First-principles data

compound	space group	method	layer thickness z_max − z_min from atomic coordinates [Å]	bulk layer spacing d [Å]	closest interlayer contact distance [Å]
LiAu2F8	C2/m, No. 12	r2SCAN+rVV10	2.82	4.82	2.57
cobalt dioxide (CoO2)	C2/m, No. 12	r2SCAN+U+rVV10	1.87	4.35	2.95